Within r2SCAN molecular dynamics, the recoil ejection of H from the surface of (2×1)-reconstructed Si$_{0.5}$Ge$_{0.5}$(100) surface with every dimer atom capped by a single H (PKA: outermost H, H-Ge bonds to the surface: 1, recoil energy 3.461 eV at polar angle 25° from the outward normal, random unblocked azimuth, 1.22 nm² cell, 0 K, single MD trajectory) is found to have a kinetic energy of H along the surface normal at t = 2.61 fs of 1.78 eV, a kinetic energy of H along the surface normal at t = 5.59 fs of 0.75 eV and a kinetic energy of H along the surface normal at t = 11.47 fs of 0.30 eV. The recoil ejection of H from the surface of Ge(100)-(2×1) in the aligned arrangement of SH and H, one of each per dimer, the SH all on the same side of the row (single trajectory, topmost H bonded to 1 surface S atom and given 4.562 eV of kinetic energy along the outward normal, 1.28 nm² supercell, T = 0 K) was studied in r2SCAN molecular dynamics, where its kinetic energy of H along the surface normal at t = 1.86 fs equals 3.99 eV, its kinetic energy of H along the surface normal at t = 3.95 fs equals 2.50 eV, its kinetic energy of H along the surface normal at t = 6.58 fs equals 1.08 eV, its kinetic energy of H along the surface normal at t = 11.15 fs equals 0.38 eV and its kinetic energy of H along the surface normal at t = 18.01 fs equals 0.22 eV.